rutile germanium dioxide [P42/mnm, #136], Os on the Ge site, charge +1, spin 3/2, about D2h symmetry, nucleus: Ge with 6 O at 1.84 to 1.91 Å, 2.94 Å from the atom with the most spin, mean of 2 alike; DD-PBE0 on HSE06 geometries (remark: the ground state is unsure); quadrupole coupling eQVzz/h of ⁷³Ge 14.6 MHz; net spin on the atom (in its Voronoi cell) 0.014 electrons